Simulation summary

| Compound | Case | Theory | Remark | Result |
|---|---|---|---|---|
| gaseous As(NH2)(OtBu)2 | name: aminobis(tert-butoxy)arsine | r²SCAN-D4//ωB97X-D3(BJ) | not checked against measurements; the ion is at best metastable | adiabatic electron affinity 0.03 eV; anion vertical detachment energy 1.61 eV |
| gaseous Te(NHtBu) | name: (tert-butylamido)tellurium | ωB97M-V//ωB97X-D3(BJ) | not checked against measurements | adiabatic electron affinity 1.57 eV |
| gaseous BCl(PH3) | name: chloro(phosphine)boron | r²SCAN-D4//ωB97X-D3(BJ) | not checked against measurements; a ground state's spin is unsure; the neutral has a lower form; this method's vertical and adiabatic electronic energies are in an impossible order, so at least one is poor | adiabatic electron affinity (the anion is rearranged) 3.43 eV |
| gaseous MoO2 | name: molybdenum dioxide | r²SCAN-D4//ωB97X-D3(BJ) | - | adiabatic electron affinity 1.97 eV |
| gaseous YCl2(thf) | name: dichloro(tetrahydrofuran)yttrium | ωB97M-V//ωB97X-D3(BJ) | not checked against measurements | adiabatic electron affinity (the anion is in loosely held pieces) 0.58 eV |
| gaseous RhCp(NCMe) | name: (acetonitrile)(cyclopentadienyl)rhodium | PBE0-D3(BJ)//ωB97X-D3(BJ) | not checked against measurements; the ion may have a lower form | adiabatic electron affinity 1.10 eV |
| gaseous AgCl | name: silver monochloride | CCSD(T)//ωB97X-D3(BJ) | - | adiabatic electron affinity 1.55 eV |
| gaseous NbCl3(OSiMe3) | name: trichloro(trimethylsiloxo)niobium | ωB97M-V//ωB97X-D3(BJ) | not checked against measurements | adiabatic electron affinity 2.01 eV |
| gaseous WBr6 | name: tungsten hexabromide | ωB97M-V//ωB97X-D3(BJ) | not checked against measurements | adiabatic electron affinity 4.57 eV |
| gaseous Zr(OMe)4(PH3) | name: tetramethoxo(phosphine)zirconium | PBE0-D3(BJ)//ωB97X-D3(BJ) | not checked against measurements; the ion is at best metastable | adiabatic electron affinity -0.24 eV; anion vertical detachment energy 0.82 eV |
| gaseous Co2(CO)8 | name: dicobalt octacarbonyl | PBE0-D3(BJ)//ωB97X-D3(BJ) | not checked against measurements; the double hybrid and the other functionals disagree | adiabatic electron affinity 2.19 eV |
| gaseous Mg(OH)(dmap) | name: (1-dimethylamino-2-propoxo)(hydroxo)magnesium | ωB97M-V//ωB97X-D3(BJ) | not checked against measurements; the ion is at best metastable; a dipole-bound anion wouldn't show in this basis | adiabatic electron affinity -0.24 eV |
| gaseous BH(tBu)2 | name: bis(tert-butyl)borane | PBE0-D3(BJ)//ωB97X-D3(BJ) | not checked against measurements; more diffuse functions might bind the anion more; the ion is at best metastable | adiabatic electron affinity -0.18 eV; anion vertical detachment energy 0.20 eV |
| gaseous Hf(NMe2)3(OSiH3) | name: tris(dimethylamido)(siloxo)hafnium | B2GP-PLYP-D3(BJ)//ωB97X-D3(BJ) | not checked against measurements; the ion is at best metastable | adiabatic electron affinity -0.62 eV; anion vertical detachment energy 0.72 eV |
| gaseous ScCl(OtBu) | name: (tert-butoxo)chloroscandium | ωB97M-V//ωB97X-D3(BJ) | not checked against measurements | adiabatic electron affinity 1.03 eV |
| gaseous CoCp(C2H4) | name: (cyclopentadienyl)(ethylene)cobalt | ωB97M-V//ωB97X-D3(BJ) | not checked against measurements; unsure, as CCSD(T) disagrees | adiabatic electron affinity 0.50 eV; anion vertical detachment energy 0.57 eV |
| gaseous Zr(NHtBu)(OMe)3 | name: (tert-butylamido)trimethoxozirconium | ωB97M-V//ωB97X-D3(BJ) | not checked against measurements; the ion is at best metastable | adiabatic electron affinity -0.50 eV; anion vertical detachment energy 0.50 eV |
| gaseous MnCp(OH2) | name: aqua(cyclopentadienyl)manganese | ωB97M-V//ωB97X-D3(BJ) | not checked against measurements; a ground state's spin is unsure | adiabatic electron affinity (the anion is in loosely held pieces) 0.89 eV |
| gaseous Sc(OAc)3 | name: tris(acetato)scandium | PBE0-D3(BJ)//ωB97X-D3(BJ) | not checked against measurements; the ion is at best metastable | adiabatic electron affinity -0.18 eV; anion vertical detachment energy 1.55 eV |
| gaseous MoO3 | name: molybdenum trioxide | r²SCAN-D4//ωB97X-D3(BJ) | - | adiabatic electron affinity 3.04 eV |
| gaseous CrO3 | name: chromium trioxide | PBE0-D3(BJ)//ωB97X-D3(BJ) | the double hybrid and the other functionals disagree | adiabatic electron affinity 3.90 eV |
| gaseous WCp(CO)2 | name: dicarbonyl(cyclopentadienyl)tungsten | ωB97M-V//ωB97X-D3(BJ) | a ground state's spin is unsure | adiabatic electron affinity 1.47 eV |
| gaseous NbO | name: niobium monoxide | PBE0-D3(BJ)//ωB97X-D3(BJ) | - | adiabatic electron affinity 0.93 eV |